DFT results

formula	space group	system	experiment	theory	remark	calculated energy gap [eV]
zincblende aluminum phosphide (110) surface	-	5.8 Å slab	bulk AlP (F-43m): band gap = 2.45 eV (300 K)	PBE+D3(BJ)	-	0.39
tetragonal Fe2BaS4 (100) surface	#87	7.3 Å slab	-	RPBE	doubtful	0.00
FeB-type YNi	Pnma	(010) surface, 4.1 Å film	-	revPBE	-	0.00
monoclinic Ge2Sb2Se2Te3	#8	-	-	HSEsol	doubtful	0.39